ZrWO4 (space group I4_1/amd) | r2SCAN+U | total magnetic moment per atom: 0.33 μ_B/atom
DyHCl2 (space group P6_3/mmc) | G0W0 with the Bethe-Salpeter equation (from r2SCAN) (remark: 4f levels left out) | theoretical optical energy gap from BSE on top of G0W0: 5.96 eV | energy of the lowest-lying direct excitonic state at the G₀W₀+BSE level: 5.96 eV | theoretical exciton binding energy Eb accounted for in the optical band gap: 0.64 eV